First-principles data

crystal  symmetry  case  theory  result
LiMoF<sub>4</sub>  No. 109  -  r2SCAN meta-GGA  largest site-resolved magnetic moment 1.64 μ_B; magnetization 0.00 T; min(E<sub>non</sub>-FM) − E<sub>FM</sub> -14 meV per magnetic atom
Fe<sub>4</sub>NiP  No. 12  -  r2SCAN meta-GGA  ΔH<sub>f</sub> -0.12 eV/atom
LaRhSn<sub>2</sub>  No. 63  -  r2SCAN meta-GGA  mean atomic volume 24.3 A^3/atom
BaSn<sub>2</sub>As<sub>2</sub>  No. 194  spin-restricted  r2SCAN meta-GGA  bulk modulus 41 GPa